Calculated properties

crystal  symmetry  theory  density [g/cc]  E_coh [eV/atom]
Zn2Sr2I  P6_3/mmc, #194  r2SCAN+rVV10  4.69  2.54